Crystal & Symmetry & Functional & Bulk modulus B$_0$ [GPa] \\
\hline
BiCuO$_2$ & R$\bar{3}$m, rhombohedral & DFT (PBEsol) & 107 \\